Q: What does DFT-r2SCAN give for Bi3MoO12SiV (P1)?
A: The magnetic moment is 0.00 μ_B/atom.

Q: What does DFT-r2SCAN give for Al18AsN17 (Pmc2_1)?
A: The E_form is -1.50 eV atom⁻¹.

Task: estimate the HSE06, as a correction to r²SCAN+rVV10 result for the (0001) Cl6Li2V surface (R-3).
Answer: ionization energy (HSE06) 8.56 eV and depth of the HSE06 conduction band edge below the vacuum level at the most stable surface 6.31 eV

Q: What does r²SCAN+rVV10 give for the (001) HfTe4 surface (P4/nbm)?
A: The work function Φ is 4.92 eV.

Task: estimate the DFT-r2SCAN result for Al25N27Y2 (Imm2).
Answer: mean atomic volume 10.9 Å³ per atom

Task: estimate the DFT-r2SCAN result for Ge7Nb10 (P-31m).
Answer: crystallographic density Dx 8.39 g/cc, ΔE vs. competing phases 8 meV/atom, cohesion energy 5.90 eV atom⁻¹ and electronic density of states at the Fermi level N(EF) 0.57 per eV per atom

Task: estimate the DFT-r2SCAN result for Ag7EuF32O8TiV7 (P1).
Answer: mean atomic volume 13.1 Å³ per atom

Task: estimate the DD-r²SCANH with spin-orbit coupling result for Be3TeSe2 (I-4m2).
Answer: DD-r²SCANH direct–fundamental gap difference Eg,dir − Eg 0.33 eV

Q: What does DFT-HSE06 give for Bi2Nd2O12Ti3 (Aea2)?
A: The crystallographic density Dx is 7.17 g/cc and the ΔE vs. competing phases is -3 meV/atom.

Task: estimate the PBE0 result for Ca(BF4)2 (I-4m2).
Answer: calculated band gap Eg 11.65 eV

Q: What does r²SCAN+rVV10 give for Al3GaTe5 (R32)?
A: The calculated band gap Eg is 1.35 eV.

Task: estimate the r²SCAN+rVV10 result for AlInSb2 (P-4m2).
Answer: shear modulus of elasticity 27 GPa and modulus of elasticity 68 GPa

Q: What does DFT-r2SCAN give for PdBi3 (Ccce)?
A: The E_form is -0.11 eV atom⁻¹.

Task: estimate the DFT-r2SCAN result for the (112) Pd3S surface (Cmcm).
Answer: surface energy per unit area 1.02 J m⁻²

Task: estimate the DFT-PBEsol result for GePt2Si (P2_1/m).
Answer: magnetic moment 0.00 μ_B/atom

Task: estimate the DFT-HSE06 result for Sn3SiSe4 (Pmc21).
Answer: calculated band gap Eg 0.98 eV